According to non-spin-polarized r2SCAN+rVV10//rev-vdW-DF2, the reaction Hacac* → acac* + H* on CoSi2(110) (Hacac: acetylacetone (enol), acac: acetylacetonate) (remark: the same calculation in rev-vdW-DF2 missed its lab check; these minima needn't be the lowest) has an activation barrier of the forward step, referenced to the local minimum just before the saddle point of 0.446 eV and a reverse activation barrier from the local minimum immediately after the transition state of 1.023 eV.